Simulation summary

polar o-phase (Pca21) Hf0.5Zr0.5O2 (111) film with 3 layers of metal ions and vacuum on both sides, polar axis c, Hf and Zr in alternate planes, with 1 × (OH⁻ added on the positive face and H⁺ added on the negative face) per 45 Å² cell | r2SCAN+rVV10 (remark: not checked against measurements) | surface stress along the 7.14 Å cell edge (tensile positive) 5.29 N/m | surface stress perpendicular to the 7.14 Å cell edge (tensile positive) 2.95 N/m | abs. shear surface stress (along the 7.14 Å cell axis) 0.17 N/m